With ωB97X-V, we obtain for the gas-phase oxidative addition Ru(PhEt) + H2S → RuH(PhEt)(SH) (PhEt: ethylbenzene) a Ru partial charge in the first reactant (Hirshfeld scheme) of 0.20 e.